Calculated properties

[DFT (PBEsol)] C diffusion along the Σ7 (321)[-111] symmetric tilt grain boundary in fcc Cu (remark: the same calculation in r2SCAN missed its lab check): relative energy of substitutional C, referenced to the most stable C state there = 0.34 eV, energy penalty for interstitial occupancy by C relative to its most stable state there = 0.00 eV